r2SCAN+rVV10 gives Ba4AsOTe (space group Cmcm, orthorhombic) a Ba 5d projected DOS at the Fermi level (states/eV per Ba atom) of 0.88, an As 4s projected DOS at the Fermi level (states/eV per As atom) of 0.011, an As 4p projected DOS at the Fermi level (states/eV per As atom) of 0.11, an O 2p projected DOS at the Fermi level (states/eV per O atom) of 0.062, a Te 5s projected DOS at the Fermi level (states/eV per Te atom) of 0.012 and a Te 5p projected DOS at the Fermi level (states/eV per Te atom) of 0.052. DFT-r2SCAN predicts that Cu4Sn2S5 (space group R-3m) has a Cu 3d projected DOS at the Fermi level (states/eV per Cu atom) of 0.52, a Sn 5s projected DOS at the Fermi level (states/eV per Sn atom) of 0.16, a Sn 5p projected DOS at the Fermi level (states/eV per Sn atom) of 0.060 and a S 3p projected DOS at the Fermi level (states/eV per S atom) of 0.53. DFT-r2SCAN predicts that Ca2Mg3Pt2Sn (space group Cm, monoclinic) has a Ca 3d projected DOS at the Fermi level (states/eV per Ca atom) of 0.38, a Pt 5d projected DOS at the Fermi level (states/eV per Pt atom) of 0.17, a Sn 5s projected DOS at the Fermi level (states/eV per Sn atom) of 0.033 and a Sn 5p projected DOS at the Fermi level (states/eV per Sn atom) of 0.78. DFT-r2SCAN gives YRh2PdGa4 (space group R-3m) an Y 4d projected DOS at the Fermi level (states/eV per Y atom) of 0.48, a Rh 4d projected DOS at the Fermi level (states/eV per Rh atom) of 0.60, a Pd 4d projected DOS at the Fermi level (states/eV per Pd atom) of 0.26, a Ga 4s projected DOS at the Fermi level (states/eV per Ga atom) of 0.045 and a Ga 4p projected DOS at the Fermi level (states/eV per Ga atom) of 0.28.